Computed values

Y3InO6 [Pc, No. 7] was studied in DFT-PBEsol, where its static k value equals 19.4.
Within DFT-PBEsol, rock-salt ZnO [Fm-3m] is found to have a static k value of 25.4. In experiments on ZnO (P63mc), the static permittivity is 9 (300 K, bulk).